transition-state theory on rev-vdW-DF2//r²SCAN+rVV10 predicts that the reaction In (second layer) + Si (top layer) → In (top layer) + Si (second layer) (direct exchange between the top two layers; the two bonded atoms swap places directly, with no adatom or vacancy to help) on clean strained Si(001)-(2×1), ε$_∥$ = +3.0% (A = 2.51 nm² per surface cell) (remark: not checked against measurements; a bare dimer is flat rather than buckled in some state; its electronic state is in doubt; on this stretched face a flat dimer may be lower) has a log10 of the rate constant of crossing the barrier in s⁻¹ (400 °C) of 7.0, a log10 of the rate constant of crossing the barrier in s⁻¹ (600 °C) of 8.5, a log10 of the rate constant of crossing the barrier in s⁻¹ (800 °C) of 9.4 and a log10 of the rate constant of crossing the barrier in s⁻¹ (1000 °C) of 10.1.

r²SCAN gives an O atom (bonded to 1 In, 1 Ga and 2 Zn; 2.68 Å from the defect) at an O vacancy holding two H (charge 0; as two H on metals; the missing O was bonded to 2 In and 2 Zn; nearest metals Zn at 1.8 Å, In at 2.2 Å, In at 2.4 Å, Zn at 2.6 Å and Ga at 3.3 Å) in In-Ga-Zn oxide (amorphous, 1:1:2 metal atomic ratio) (remark: not checked against measurements; a learned potential made the glass; with the core hole its sign may differ) an initial-state O 1s binding-energy shift (relative to its element's mean in the defect-free film) of 0.10 eV and an initial-state O 1s binding-energy shift (relative to the same atom without the defect) of -0.37 eV.

ωB97M-V/SMD//B3LYP-D4 with no outer waters predicts that the reaction [Ge(HPO$_4$)(OH)$_4$]²⁻ + H$_3$PO$_4$ ⇌ [Ge(HPO$_4$)(H$_2$PO$_4$)(OH)$_3$(H$_2$O)]²⁻ in aqueous solution (ligand, in any protonation state: phosphate) (remark: not checked against measurements, and ωB97M-V/SMD's mean absolute error on binding constants is 9.3 log units) has a log10 of the equilibrium constant at 25 °C of 6.8 and a standard Gibbs energy of reaction at 25 °C of -38.7 kJ/mol.

B2GP-PLYP-D3(BJ)//ωB97X-D3(BJ) predicts that the gas-phase dissociative ionization e⁻ + Pt(CO)3(py) → Pt(CO)2(py)⁺ + CO + 2 e⁻ (py: pyridine) (remark: not checked against measurements) has a thermochemical threshold energy at 0 K of 7.89 eV.